First-principles data

With PBEsol, we obtain for iridium replacing magnesium in wurtz-stannite MgCu₂SiS₄ (site fraction 1/4) a substitution energy of 4.5 eV. Calculations on lanthanum replacing scandium in Mg₂ScZn (space group I4/mmm) (site fraction 1/10) with r²SCAN yield a substitution energy of 0.3 eV. With AM05, we obtain for Sr substituting for Cs in Cs2Ge3Te5 (space group C2/m) (1 in 6) (remark: doubtful: it includes the strain energy of another functional's geometry) a substitution energy of -0.5 eV. With AM05, we obtain for tellurium replacing sulfur (next to 2 Ca and 4 Ge) in Ca₃GeS₄ (space group Pmm2) (site fraction 1/16) (remark: doubtful: it includes the strain energy of another functional's geometry) a substitution energy of 0.9 eV. With optB88-vdW, we obtain for Cl substituting for Se in PtPdTe2Se2 (space group P21/c) (1 in 8) (remark: doubtful: it includes the strain energy of another functional's geometry) a substitution energy of -0.5 eV. Calculations on palladium replacing gold in BaAuSn₃ (space group I4mm) (site fraction 1/5) with PBEsol (remark: doubtful) yield a substitution energy of -0.7 eV. Calculations on As substituting for Te (site 2 of 5) in Sb4STe5 (space group Pm) (1 in 20) with r²SCAN+D3(BJ) (remark: doubtful) yield a substitution energy of 0.6 eV. Calculations on germanium replacing arsenic in Rb₂SnAs₂ (space group Ibam) (site fraction 1/12) with PBEsol yield a substitution energy of 1.2 eV. Calculations on nickel replacing aluminum (next to 8 Al and 4 Ti) in r-TiAl₂ (site fraction 1/16) with SOGGA yield a substitution energy of -0.1 eV. With MACE-MPA-0+D3(BJ) (machine-learned potential), we obtain for germanium replacing tin (9-fold site) in Sr₃Ga₂Sn₃ (space group P2₁/m) (site fraction 1/12) a substitution energy of 0.1 eV. Calculations on As substituting for Se (next to 3 Cu and 1 Ge) in orthorhombic Cu2GeSe3 (space group Imm2) (1 in 15) with optB88-vdW (remark: doubtful: it includes the strain energy of another functional's geometry) yield a substitution energy of 0.8 eV. With PET-OMat-S (machine-learned potential), we obtain for selenium replacing bismuth in alpha-bismuth(III) telluride (site fraction 1/14) (remark: doubtful: it includes the strain energy of another functional's geometry) a substitution energy of 1.5 eV. Calculations on tin replacing magnesium (14-fold site) in Mg₄Rh₂AuCu (space group R3̄m) (site fraction 1/16) with GAM (remark: doubtful: it includes the strain energy of another functional's geometry) yield a substitution energy of -0.6 eV. Calculations on chlorine replacing oxygen (5-fold site) in Sr2PbO4-type cadmium orthostannate (site fraction 1/16) with LDA (remark: doubtful: it includes the strain energy of another functional's geometry) yield a substitution energy of 2.5 eV. With r²SCAN-L, we obtain for silicon replacing boron in Be₂H₄BNO₃F₂ (space group R3) (site fraction 1/4) (remark: doubtful: it includes the strain energy of another functional's geometry) a substitution energy of 2.1 eV. Calculations on gallium replacing silicon in PtSi₂ (space group Pnnm) (site fraction 1/16) with PET-OMat-S (machine-learned potential) yield a substitution energy of 0.1 eV. With SevenNet-l3i5 (machine-learned potential), we obtain for Zn substituting for Al in Pd3Al (space group P4/mbm) (1 in 8) a substitution energy of 1.1 eV. With LDA, we obtain for gallium replacing silicon (site 6 of 9) in ordered Ge₂.₅Si₄.₅C (space group Cm) (site fraction 1/27) (remark: doubtful: it includes the strain energy of another functional's geometry) a substitution energy of 0.5 eV. With PBEsol, we obtain for magnesium replacing manganese in L10 MnPd (site fraction 1/16) a substitution energy of -0.8 eV. Calculations on Sn substituting for Cr in C15 NbCr2 (space group Fd-3m) (1 in 16) with r²SCAN yield a substitution energy of 0.1 eV. Calculations on germanium replacing niobium in WC-type niobium mononitride (site fraction 1/18) with PET-OMAD-S (machine-learned potential) yield a substitution energy of 4.0 eV. Calculations on aluminum replacing cobalt in B2 CoFe (space group Pm3̄m) (site fraction 1/16) with PBEsol yield a substitution energy of -0.2 eV. With r²SCAN, we obtain for lanthanum replacing calcium in CaCo₃B₂ (space group P6/mmm) (site fraction 1/6) a substitution energy of -0.1 eV. With MACE-MPA-0 (machine-learned potential), we obtain for Ge substituting for Sb in Sc4CuC2Sb (space group P-6m2) (1 in 4) a substitution energy of 0.1 eV. With MACE-MPA-0 (machine-learned potential), we obtain for scandium replacing indium in cubic indium(III) phosphide (space group F4̄3m) (site fraction 1/16) a substitution energy of -1.3 eV. Calculations on indium replacing zinc (site 2 of 2) in ordered Mg₀.₅Zn₀.₅O (space group C222) (site fraction 1/12) with optB86b-vdW (remark: doubtful: it includes the strain energy of another functional's geometry) yield a substitution energy of 1.1 eV. With HSE06, we obtain for nitrogen replacing oxygen (6-fold site) in Ba₂SrRuO₆ (space group I4/m) (site fraction 1/24) (remark: not the ground state) a substitution energy of 3.7 eV. With PBEsol, we obtain for scandium replacing lutetium in fergusonite lutetium niobate (site fraction 1/4) a substitution energy of 0.5 eV. With r²SCAN, we obtain for gold replacing magnesium in SrMg₂In₉ (space group P4/mmm) (site fraction 1/8) a substitution energy of 0.0 eV. With r²SCAN, we obtain for cobalt replacing zinc in Ba₂ZnO₃ (space group C2/c) (site fraction 1/4) a substitution energy of 1.0 eV. With r²SCAN, we obtain for antimony replacing bismuth in Ba₂ScBiO₆ (space group Fm3̄m) (site fraction 1/4) a substitution energy of -2.7 eV. Calculations on germanium replacing aluminum (site 4 of 4) in Ga₄Al₄As₇Sb (space group Cm) (site fraction 1/8) with HSE06 (remark: doubtful: it includes the strain energy of another functional's geometry) yield a substitution energy of 2.0 eV.